Calculated properties

With r²SCAN+rVV10, we obtain for Na2PmDyTe4 (space group P2/m) a distance to the next valence band of 0.00 eV. Calculations on Cr1 Hg1 O6 Te1 (space group C2/c) with r2SCAN yield a formation energy of -1.28 eV/atom. Calculations on Mo1 O4 Sr2 (space group Pbca) with r²SCAN+U yield a hole mass (along a) of 1.1 m_e and a hole mass (along c) of 1.2 m_e. Calculations on Fe3 Mn1 (space group I4/mmm) with r2SCAN yield a states at the Fermi level of 0.63 per eV per atom. With r²SCAN+U, we obtain for Cr1 Na2 O24 P6 Ti3 (space group P1) a nearest neighbours (P–O) of 1.52 Å, a nearest neighbours (Cr–O) of 1.86 Å, a nearest neighbours (Ti–O) of 1.89 Å and a nearest neighbours (Na–O) of 2.36 Å. With r2SCAN, we obtain for Mg1 Pt5 Te1 (space group P4/mmm) a states at the Fermi level per eV per atom of its element (Pt 5d) of 0.19, a states at the Fermi level per eV per atom of its element (Te 5s) of 0.027 and a states at the Fermi level per eV per atom of its element (Te 5p) of 0.067. Calculations on Ba2 Pd9 Sr1 (space group R-3m) with r2SCAN (remark: metallic, and in good metals electrons carry most of the heat) yield a bulk over shear modulus of 3.07, a longitudinal sound speed of 3.88 km/s, a transverse sound speed of 1.85 km/s, a mean sound speed of 2.08 km/s, a Debye temperature of 228 K and a minimum lattice thermal conductivity of 0.57 W/(m K). With r2SCAN, we obtain for Co1 Ga4 La1 (space group Pmma) a resistivity times mean free path along worst axis of 65.3 ×10⁻¹⁶ Ω m². With r²SCAN shifted to the HSE06 gap, we obtain for F1 La1 O4 W1 (space group C2/m) a refractive index at 589 nm (along b) of 1.74, a refractive index at 589 nm (nearly perpendicular to the bc plane) of 1.79 and a refractive index at 589 nm (at 6° from c) of 1.80. Calculations on Na3LuCl6 (space group R-3) with r²SCAN+rVV10 yield a nearest neighbours (Lu–Cl) of 2.58 Å and a nearest neighbours (Na–Cl) of 2.72 Å. With r²SCAN+rVV10, we obtain for Cs1 Rb1 Te3 Zr1 (space group C2/c) a formation energy of -1.20 eV/atom. With r2SCAN, we obtain for Ga1 Ge1 La1 Zn2 (space group P4/nmm) a shear modulus of 46.8 GPa, a Young's modulus of 118 GPa, a Poisson ratio of 0.26, a density of 7.02 g/cm³, a hydrostatic bulk modulus of 81.3 GPa and a universal anisotropy index of 0.03.